PET-OMat-S (machine-learned potential) predicts that Hf substituting for Nb in Heusler NbNi2Ga (Fm-3m) (1 in 8) has a substitution energy E_sub of -0.92 eV. DFT-PBEsol gives Bi substituting for Nb (6-fold site) in NbSeO5 (P1) (1 in 4) a substitution energy E_sub of 6.94 eV. DFT (LDA) predicts that Zr(Lu) in LuCuIn (P31m) (1 in 9) (remark: doubtful: it includes the strain energy of another functional's geometry) has a substitution energy E_sub of 0.42 eV. PET-MAD-S 1.6+D3(BJ) (machine-learned potential) predicts that Cl(Se) (site 2 of 4) in HfSnS2Se2 (P3m1) (1 in 16) has a substitution energy E_sub of -1.05 eV. DFT (r2SCAN) gives Ba(Cs) in Cs2VCl4Br2 (I4/mmm) (1 in 8) (remark: doubtful: the reference from which the result counts may be unsound) a substitution energy E_sub of -3.59 eV. hybrid DFT (HSE06) gives Nb(Zr) (site 1 of 4) in Zr5Te6 (P-3m1) (1 in 15) a substitution energy E_sub of 1.57 eV. r2SCAN+rVV10 predicts that Ir(Si) in CaF2-type cobalt disilicide (1 in 32) (remark: doubtful) has a substitution energy E_sub of 0.99 eV. PET-OMAD-S+D3(BJ) (machine-learned potential) gives Al(Si) (site 3 of 3) in Si7CGe6 (R3) (1 in 14) a substitution energy E_sub of 0.53 eV.